crystal & symmetry & functional & electrical resistivity due to phonon scattering at 300 K along the least resistive direction [micro-ohm cm] & ρ_max/ρ_min over crystal directions & electron-phonon resistivity at 77 K in the Ziman approximation [micro-ohm cm] & temperature coefficient of resistivity (TCR) due to electron-phonon scattering at 300 K [% per K] & electron momentum relaxation time at 300 K (Drude model) [fs] & ħω_p (PBEsol) [eV] \\
\hline
Zr₃Co₄Si₄ & No. 71 & DFT (PBEsol) & 26.25 & 2.31 & 4.53 & 0.389 & 14.4 & 2.89 \\